Simulation summary

Compound, Symmetry, Theory, Largest lasting moment of a d shell in the paramagnet [μB], Largest instantaneous moment of a d shell [μB], Mass enhancement of the quasiparticles
VZnHgGa, Pmmm, PBEsol+DMFT, 1.262, 2.355, 2.267